First-principles data

When the (111) surface of C15b ZrCu5 (terminated by half a layer of Cu, with Cu and Zr beneath) is calculated with r2SCAN meta-GGA, the work function φ is 4.45 eV.

We ran r2SCAN meta-GGA on the (Al_Si + V_O) complex in zircon (ZrSiO4) and found that its (+/2+) charge transition level above the VBM is -0.26 eV, its (0/+) charge transition level above the VBM is 2.99 eV, its acceptor ionization energy (-/0) is 3.24 eV and its (2-/-) charge transition level above the VBM is 5.41 eV.